Computed values

Within EAM (force field), cubic TiWMoAl (space group F-43m) is found to have an incompressibility of 161 GPa.

Within PET-OMAD-S (machine-learned potential), orthorhombic CdGePAs (space group I2_12_12_1) is found to have an incompressibility of 65 GPa.

orthorhombic Mg3RuPd2InGe2 (space group Amm2) was studied in hybrid DFT (HSE06), where its incompressibility equals 105 GPa.

Within DFT (r2SCAN), Heusler TiRu2Si is found to have an incompressibility of 266 GPa.

Within DFT (PBEsol), monoclinic LiCa2Y3S6 (space group C2/m) is found to have an incompressibility of 72 GPa.

tetragonal ZnIn2S4 (space group P-42m) was studied in DFT (r2SCAN), where its incompressibility equals 46 GPa.

monoclinic Nb2RuTe4 (space group C2/m) was studied in SevenNet-l3i5 (machine-learned potential), where its incompressibility equals 80 GPa.

Within PET-OMAD-S (machine-learned potential), orthorhombic ordered Zr0.5Ti2.5Sn (space group Pmm2) is found to have an incompressibility of 113 GPa.